[r²SCAN] Ba3Te4O11 [P-1, No. 2]: net magnetic moment μ = 0.00 μB/atom
[r2SCAN+rVV10] YHf2In4 [I4/mmm, No. 139]: net magnetic moment μ = 0.00 μB/atom
[r²SCAN] YMg2Ga4 [C2/c, No. 15]: net magnetic moment μ = 0.00 μB/atom
[r²SCAN] CaCoO3 [Cmcm, No. 63] (remark: the magnetic order is undecided): net magnetic moment μ = 0.20 μB/atom
[HSEsol] MgCd24Be5Se30 [C2]: net magnetic moment μ = 0.00 μB/atom
[r2SCAN+rVV10] HgSnSe [P2_1/m, No. 11]: net magnetic moment μ = 0.00 μB/atom
[r²SCAN] YIn5 [Cmmm, No. 65]: net magnetic moment μ = 0.00 μB/atom
[rev-vdW-DF2] InSb7(PO4)8 [Cm, No. 8]: net magnetic moment μ = 0.00 μB/atom
[HSE06] SrVO3Cl [Pnma]: net magnetic moment μ = 0.00 μB/atom
[r²SCAN] GaMo4Te4Se4 [F-43m, No. 216] (remark: the magnetic order is undecided): net magnetic moment μ = 0.08 μB/atom
[r2SCAN+rVV10] ThRu3C [Pm-3m]: net magnetic moment μ = 0.00 μB/atom
[HSE06] Ba3ZnO4 [Pnma, No. 62]: net magnetic moment μ = 0.00 μB/atom